Computed values

the reaction BF3* → BF2* + F* on Rh(100)
functional: harmonic transition-state theory on RPBE//rev-vdW-DF2
log10 kf(200 °C) in s⁻¹: -0.4
log10 kf(300 °C) in s⁻¹: 1.7
log10 kf(400 °C) in s⁻¹: 3.1
log10 of the site-normalized backward rate constant in s⁻¹ at unit coverages, 300 °C: 9.8
log10 of the reactive sticking coefficient at 300 °C: -13.9

the reaction IrF6* → IrF5* + F* on Ir(111) precovered with 7.8 O per nm², 1.03 nm² cell
functional: harmonic transition-state theory on optB88-vdW//rev-vdW-DF2
remark: the same calculation in rev-vdW-DF2 missed its lab check on clean surfaces' barriers; may be too fast, as any rise to the separated fragments isn't counted
log10 kf(200 °C) in s⁻¹: 0.2
log10 kf(300 °C) in s⁻¹: 2.3
log10 kf(400 °C) in s⁻¹: 3.8
log10 of the reactive uptake coefficient at 300 °C, excluding site blocking by the layer: -0.1

elementary step MoOF₄* → MoOF₃* + F* on NH-covered Mo(110) with 10.7 preadsorbed NH per nm², supercell area of 1.12 nm²
functional: harmonic transition-state theory on rev-vdW-DF2
remark: this method missed its lab check on clean surfaces' barriers; the barrier may be too high, as the path starts above the reactants' lowest state; the layer rearranges into a higher form than its reference, and a lower one may exist; may be too fast, as any rise to the separated fragments isn't counted
log10 kf(200 °C) in s⁻¹: 5.5
log10 kf(300 °C) in s⁻¹: 6.7
log10 kf(400 °C) in s⁻¹: 7.6
log10 of the reactive uptake coefficient at 300 °C, excluding site blocking by the layer: 0.0

reaction Ru(C6H6)(chd)* + O* → Ru(chd)* + cyclo[CH(O)CHCHCHCHCH]* on Ru(10-15), chd: 1,3-cyclohexadiene
functional: harmonic transition-state theory on optB88-vdW//rev-vdW-DF2
remark: the same calculation in rev-vdW-DF2 missed its lab check on barriers; an adsorbate's ring lies on the surface, and has nearly left its metal; an earlier saddle may be higher
log10(kf/s⁻¹) at 200 °C, per site at unit coverages: -9.2
log10(kf/s⁻¹) at 300 °C, per site at unit coverages: -5.3
log10(kf/s⁻¹) at 400 °C, per site at unit coverages: -2.5